Simulation summary

Task: estimate the rev-vdW-DF2 result for atomic I adsorbed on Al-terminated RuAl(100) precovered with 5.6 I per nm² (1.07 nm² cell).
Answer: shortest bond from adsorbate I to surface Al 2.62 Å